vdW-DF3-opt2 predicts that Hf1 N6 Nb1 Ti4 (P3m1, no. 156) has a DOS near EF (about ±0.4 eV) of 0.420 states/eV per atom. DFT (LDA) predicts that Li replacing Al (Li_Al) in B2 RuAl (Pm3̄m, no. 221) (substituted fraction x = 1/16) has a DOS near EF (about ±0.4 eV) of 0.829 states/eV per atom. DFT-HSE06 gives Ge replacing As (Ge_As) (4-fold site) in As2 Ca1 Pd1 (P2₁/m, no. 11) (substituted fraction x = 1/16) a DOS near EF (about ±0.4 eV) of 0.293 states/eV per atom. DFT-PBEsol predicts that a neutral Ca vacancy defect (Vac_Ca) in Au1 Ca2 Ga1 (P4/mmm, no. 123) (32-site supercell) has a DOS near EF (about ±0.4 eV) of 0.550 states/eV per atom. HSEsol predicts that Nb replacing Zr (Nb_Zr) in Bi1 Sc1 Zr1 (I4/mmm, no. 139) (substituted fraction x = 1/10) has a DOS near EF (about ±0.4 eV) of 0.724 states/eV per atom. HISS gives a neutral Ni antisite on the Si site (Ni_Si) (next to 1 Ni, 3 Si and 3 Ti) in Ni1 Si4 Ti1 (C2/m, no. 12) (36-site supercell) a DOS near EF (about ±0.4 eV) of 0.248 states/eV per atom. DFT-PBEsol predicts that a neutral Sc antisite on the Au site (Sc_Au) in Au4 Sc1 Zn3 (P4/mmm, no. 123) (32-site supercell) has a DOS near EF (about ±0.4 eV) of 0.393 states/eV per atom. DFT-r2SCAN gives Au substituting for Cu in Heusler HfCu2Al (Fm-3m) (1 in 16) a DOS near EF (about ±0.4 eV) of 0.278 states/eV per atom. DFT-PBEsol gives Ca3 Sn1 (P6₃/m, no. 176) a DOS near EF (about ±0.4 eV) of 0.441 states/eV per atom. HISS gives a neutral La antisite on the Cu site (La_Cu) in Cu2 La1 Pt3 (P6/mmm, no. 191) (36-site supercell) a DOS near EF (about ±0.4 eV) of 0.353 states/eV per atom. DFT-HSE06 gives Fe2Pd8Al (C2/m) a DOS near EF (about ±0.4 eV) of 0.358 states/eV per atom, a spin polarisation in the vicinity of the Fermi level of -38.08 % and a maximum site-projected spin moment of 3.715 μB. DFT-HSE06 predicts that Ag replacing Cu (Ag_Cu) (site 1 of 2) in As1 Cu3 S3 Se1 (Cm, no. 8) (substituted fraction x = 1/12) has a DOS near EF (about ±0.4 eV) of 0.005 states/eV per atom. PBEsol+SOC gives Mg2 Ni1 O2 S2 (Cmmm, no. 65) a DOS near EF (about ±0.4 eV) of 0.325 states/eV per atom, a maximum site-projected spin moment of 0.548 μB and a largest orbital moment magnitude on any atom of 0.067 μB. DFT-HSE06 predicts that Re replacing Au (Re_Au) in L12 AuCu₃ (substituted fraction x = 1/8) has a DOS near EF (about ±0.4 eV) of 0.236 states/eV per atom. DFT-HSE06 predicts that a neutral Zr vacancy defect (Vac_Zr) in Au1 Ga1 Zr4 (P4/mcc, no. 124) (24-site supercell) has a DOS near EF (about ±0.4 eV) of 0.828 states/eV per atom. DFT-PBEsol gives Ta2NbB4 (P1) a DOS near EF (about ±0.4 eV) of 0.279 states/eV per atom and an energy relative to the composition-weighted average of Ta₃B₄ and Nb₃B₄ in their Immm forms of -5.430 meV/atom.